ordered Ba₀.₅Sr₀.₅Zn₂ [Immm, No. 71] by GGA-PBEsol => lowest optical phonon at the zone centre (negative if imaginary) 31.84 cm⁻¹
Al₃B₂As₅ [Imm2, No. 44] by PET-MAD-S 1.6 (machine-learned potential) => lowest optical phonon at the zone centre (negative if imaginary) 85.80 cm⁻¹
La₂CdCu [P4/mmm, No. 123], lattice parameters set to La₂AgCu values by r2SCAN meta-GGA => lowest optical phonon at the zone centre (negative if imaginary) 76.15 cm⁻¹
Al₆PAs₅ [C222, No. 21], biaxially strained by -1.5% in the (001) plane by r2SCAN meta-GGA => lowest optical phonon at the zone centre (negative if imaginary) 99.02 cm⁻¹, mean lattice thermal conductivity at 300 K 57.49 W/(m K), mean lattice thermal conductivity at 300 K with a single isotope of each element 57.49 W/(m K)